We ran GGA-PBE on a CrGeTe2(001) slab in Pnnm (thickness t = 4.1 Å) and found that its average nearest-neighbor distance is 2.746 Å, its extent of the slab's atomic coordinates along the surface normal is 2.070 Å and its shortest interatomic distance is 2.741 Å.
When Li replacing Mg in a sheet of MgI2 (magnesium iodide) (substituted fraction x = 1/12) is calculated with GGA-PBEsol, the calculated largest Eg near the Fermi energy is 3.557 eV and the calculated energy separation between the highest filled and lowest empty states is 0.000 eV.
We ran GGA-PBEsol on In2GaAl3P6 (indium gallium aluminum phosphide) in Cm and found that its hole effective mass (harmonic mean over directions) is 0.257 m0, its modulus of rigidity (Hill average) is 41.38 GPa, its Hill-averaged Young's modulus is 105.7 GPa, its highest Gamma-point phonon wavenumber of the calculated cell is 419.8 cm^-1, its E_mix (ref. GaAlP2 and InAlP2, both R3m) is -1.987 meV atom⁻¹ and its νH is 0.278.
We ran SevenNet-0 (machine-learned potential) on the (10-11) surface of Ni3Au2 in R-3m (7.0 Å film) and found that its γ_surf is 1.05 J m⁻².
When intermetallic TiNbRu4Al2 in R-3m is calculated with GGA-PBEsol, the D(E) averaged from about 0.2 eV below to about 0.2 eV above EF is 0.552 states/eV per atom, the modulus of rigidity (Hill average) is 109.6 GPa, the Hill-averaged Young's modulus is 284.9 GPa, the elastic modulus C11 is 383.6 GPa, the elastic modulus C12 is 164.7 GPa and the elastic modulus C13 is 164.9 GPa.
We ran r²SCAN on a (010) film of HfZrSi2 (about 11 Å thick (on the ordered crystal's own axes), with Ti for the outermost Zr) (remark: doubtful) and found that its work function φ is 4.21 eV.
When Cu substituting for Sn in α-SnO in P4/nmm (under -0.75% of biaxial strain in the (001) plane, 1 in 16) is calculated with PBE+D3(BJ), the ΔE_sub is 2.24 eV.
When the (001) surface of Ge in P43212 (10.5 Å film, hydrogen-capped) is calculated with PET-OMAD-S (machine-learned potential), the surface formation energy with respect to the bulk and H2 molecules is 0.443 J m⁻².
We ran PET-OMAD-S+D3(BJ) (machine-learned potential) on Sn3Se5S in R3 (remark: without LO-TO splitting) and found that its highest optical phonon frequency at Γ is 277 cm^-1.
We ran HSE06@PBE on a Li6TeO6(10-11) slab in R-3 (thickness t = 15.0 Å) and found that its electron affinity (EA) is 1.91 eV.
When Cu replacing Ni (site 4 of 4) in intermetallic Co2PtNi9 in P4/mmm (with 5.56% copper) is calculated with GGA-PBE, the D(E) averaged from about 0.4 eV below to about 0.4 eV above EF is 1.450 states/eV per atom, the spin polarization around the Fermi energy is -64.90 %, the total magnetization of the cell is 17.85 μ_B and the maximum site-projected spin moment is 1.800 μ_B.
When an atomically thin sheet of Si3H is calculated with HSE06@PBE, the calculated electronic band gap is 1.49 eV.
When the (100) surface of OsRuAl4 in C2/m (8.4 Å film) is calculated with MS2 (remark: doubtful: it includes the strain energy of another functional's geometry), the γ_surf is 2.09 J m⁻².
We ran DFT-LDA on neutral In on the Sc site in YScInN3 (yttrium scandium indium nitride) in P3m1 (relative to the pure elements, supercell of 24 atoms) (remark: doubtful: it includes the strain energy of another functional's geometry) and found that its energy of formation is 4.62 eV.
When K3NaTe2O6 in P-3 is calculated with DFT-LDA, the hole effective mass (harmonic mean over directions) is 2.042 m0.
When the (100) surface of GaAlO3 in Pmn21 (9.2 Å film) is calculated with GGA-PBE (remark: doubtful: the cells may differ in a second way, such as a distortion that only some of them made, so their differences needn't come from the stated change), the VBM depth below vacuum is 6.80 eV.
We ran GGA-PBE on Pb2TeSe in P4/mmm and found that its density ρ is 7.832 g/cm^3, its average nearest-neighbor distance is 3.205 Å, its average bond length from Se to its 6 closest atoms is 3.205 Å and its average bond length from Te to its 6 closest atoms is 3.205 Å.
We ran rev-vdW-DF2 on WMoTe4 (tungsten molybdenum telluride) in C2/m and found that its mean interlayer spacing ⟨d⟩ is 7.068 Å.
When the (11-20) face of MgZnO2 (magnesium zinc oxide) in R3m (thickness t = 9.8 Å) is calculated with GGA-PBE, the electron affinity (EA) is 3.67 eV.
When the (10-10) face of HfWN2 (hafnium tungsten nitride) in P-3m1 (thickness t = 7.6 Å) is calculated with GGA-PBEsol, the average nearest-neighbor distance is 2.126 Å, the extent of the slab's atomic coordinates along the surface normal is 6.400 Å and the shortest interatomic distance is 2.073 Å.
When a Ca2NCl(11-20) slab in P-3m1 (thickness t = 7.2 Å) is calculated with GGA-PBE, the γ_surf is 0.78 J m⁻².
When a neutral Nb-site vacancy in NbVO5 (niobium vanadium oxide) in Cc (calculated in a cell of 28 atoms) is calculated with DFT-LDA, the calculated energy separation between the highest filled and lowest empty states is 0.000 eV.
When a sheet of Fe2SeS is calculated with GGA-PBEsol, the calculated electronic band gap is 0.00 eV.
When O replacing N in δ′-Ti2N (substituted fraction x = 1/10) is calculated with r²SCAN (remark: doubtful: it includes the strain energy of another functional's geometry), the ΔE_sub is -1.46 eV.